Calculated properties

Crystal & Symmetry & Method & First-step mass loss due to S release [%] \\
\hline
ordered Hg0.2Cd0.8S & R3m, #160 & r2SCAN & 4.0 \\
CuPS & Pbcn & r2SCAN & 5.1 \\
NaAgS5 & P2/c & r2SCAN & 11.0 \\
RhAgS2 & R3m, #160 & r2SCAN & 5.8 \\